DFT results

## HfCl4/Ge(100)-(2×1)-H (one H bonded to each dimer atom), molecular adsorbate, areal density 0.78 nm⁻²
r2SCAN+rVV10 results
shortest bond length between an Hf atom of the adsorbate and an H atom of the surface: 2.32 Å
maximum adsorption-induced Hf–Cl bond length change: 0.026 Å